First-principles data

* diamond-cubic Ge (Fd$\bar{3}$m, #227), S-F pair ($\mathrm{S_{Ge}}$–$\mathrm{F_{i}}$), energetically preferred configuration in each charge state: HSE06 (remark: a charge isn't stable at this strain) transition level above the valence band top at a hydrostatic volume change of +1.5% (+1/-1) 0.720 eV, transition level above the valence band top at +1% strain under uniaxial stress along [110] in the most favourable orientation (+1/-1) 0.667 eV